Simulation summary

Task: estimate the rev-vdW-DF2 result for the reaction 5 TiCl4(g) + 16 Si2Cl6(g) → Ti5Si3(s) + 29 SiCl4(g) (remark: this method missed its lab check, putting depositions too far uphill).
Answer: reaction energy (electronic) 1.59 eV, reaction Gibbs energy at 200 °C with all gaseous species at partial pressures of 1 bar -2.16 eV, reaction Gibbs energy at 300 °C with all gaseous species at partial pressures of 1 bar -2.82 eV and reaction Gibbs energy at 400 °C with all gaseous species at partial pressures of 1 bar -3.44 eV

Q: What does optB88-vdW//rev-vdW-DF2 give for W(C₆H₆)₂ (g) + 18 CH₃CH₂OH (g) = W (s) + 18 CH₃CHO (g) + 12 CH₄ (g) (remark: this method missed its lab check, putting depositions too far uphill)?
A: The reaction energy (electronic) is -0.04 eV, the reaction Gibbs energy at 200 °C with all gaseous species at partial pressures of 1 bar is -10.44 eV, the reaction Gibbs energy at 300 °C with all gaseous species at partial pressures of 1 bar is -12.18 eV and the reaction Gibbs energy at 400 °C with all gaseous species at partial pressures of 1 bar is -13.92 eV.

Task: estimate the r2SCAN+rVV10//rev-vdW-DF2 result for the reaction MoCp2Cl2(g) + 2/3 BH3(g) → Mo(s) + 2 CpH(g) + 2/3 BCl3(g) (remark: this method missed its lab check, putting depositions too far uphill).
Answer: reaction energy (electronic) -0.24 eV, reaction Gibbs energy at 200 °C with all gaseous species at partial pressures of 1 bar -1.13 eV, reaction Gibbs energy at 300 °C with all gaseous species at partial pressures of 1 bar -1.32 eV and reaction Gibbs energy at 400 °C with all gaseous species at partial pressures of 1 bar -1.49 eV

Task: estimate the RPBE//rev-vdW-DF2 result for the reaction Mo((CH3)3CN)2(N(CH3)2)2(g) + 2 SiH4(g) → MoSi2(s) + 2 (CH3)3CNH2(g) + 2 CH3NCH2(g) + 3 H2(g) (remark: this method missed its lab check, putting depositions too far uphill).
Answer: reaction energy (electronic) -1.09 eV, reaction Gibbs energy at 200 °C with all gaseous species at partial pressures of 1 bar -3.63 eV, reaction Gibbs energy at 300 °C with all gaseous species at partial pressures of 1 bar -4.14 eV and reaction Gibbs energy at 400 °C with all gaseous species at partial pressures of 1 bar -4.66 eV

Q: What does rev-vdW-DF2 give for the reaction Pt(CH3)2(CO)2(g) → Pt(s) + 3/2 C(s) + CO2(g) + 3/2 CH4(g) (remark: this method missed its lab check, putting depositions too far uphill)?
A: The reaction energy (electronic) is -2.82 eV, the reaction Gibbs energy at 200 °C with all gaseous species at partial pressures of 1 bar is -3.36 eV, the reaction Gibbs energy at 300 °C with all gaseous species at partial pressures of 1 bar is -3.47 eV and the reaction Gibbs energy at 400 °C with all gaseous species at partial pressures of 1 bar is -3.57 eV.

Q: What does RPBE//rev-vdW-DF2 give for the reaction Rh(hfac)(CO)2(g) + 5/4 HCHO(g) → Rh(s) + 2 CF3CHO(g) + 1/2 C2H2(g) + 13/4 CO(g) + 1/4 H2(g) (hfac: hexafluoroacetylacetonate) (remark: this method missed its lab check, putting depositions too far uphill)?
A: The reaction energy (electronic) is 3.24 eV, the reaction Gibbs energy at 200 °C with all gaseous species at partial pressures of 1 bar is 0.00 eV, the reaction Gibbs energy at 300 °C with all gaseous species at partial pressures of 1 bar is -0.61 eV and the reaction Gibbs energy at 400 °C with all gaseous species at partial pressures of 1 bar is -1.21 eV.

Task: estimate the rev-vdW-DF2 result for the reaction Ni(CH2CHCH2)Cp(g) + 3 CH3CH2OH(g) → Ni(s) + 8/3 CH3CHCH2(g) + 3 CH3CHO(g) (remark: this method missed its lab check, putting depositions too far uphill).
Answer: reaction energy (electronic) 0.39 eV, reaction Gibbs energy at 200 °C with all gaseous species at partial pressures of 1 bar -1.47 eV, reaction Gibbs energy at 300 °C with all gaseous species at partial pressures of 1 bar -1.80 eV and reaction Gibbs energy at 400 °C with all gaseous species at partial pressures of 1 bar -2.13 eV

Task: estimate the rev-vdW-DF2 result for the reaction Pt(acac)2(g) + 8 O2(g) → Pt(s) + 10 CO2(g) + 7 H2(g) (acac: acetylacetonate) (remark: this method missed its lab check, putting depositions too far uphill).
Answer: reaction energy (electronic) -31.23 eV, reaction Gibbs energy at 200 °C with all gaseous species at partial pressures of 1 bar -36.93 eV, reaction Gibbs energy at 300 °C with all gaseous species at partial pressures of 1 bar -37.87 eV and reaction Gibbs energy at 400 °C with all gaseous species at partial pressures of 1 bar -38.84 eV